Simulation summary

When Mg3Zn2Se5 in R-3m is calculated with GGA-PBEsol, the B0 is 71 GPa.

We ran GGA-PBEsol on Cs1 Pb1 Se3 in P1̄ and found that its B0 is 14 GPa.

We ran PET-OMat-S (machine-learned potential) on MgCd3SeTe3 in Amm2 and found that its B0 is 36 GPa.

We ran PET-OMAD-S (machine-learned potential) on Pd4 Ti1 W1 in P4/mmm and found that its B0 is 197 GPa.

We ran SevenNet-0 (machine-learned potential) on Mg3Au2Ag3 in P-62m and found that its B0 is 68 GPa.

We ran PET-MAD-S 1.6 (machine-learned potential) on As2 Cd1 Mg1 Rb2 in P4̄m2 and found that its B0 is 26 GPa.

We ran PET-OMAD-S (machine-learned potential) on Hg1 Li1 Rb1 Te2 in I4̄m2 and found that its B0 is 20 GPa.

We ran PET-MAD-S 1.6 (machine-learned potential) on Hf1 Ru1 Zr4 in P4/mmm and found that its B0 is 90 GPa.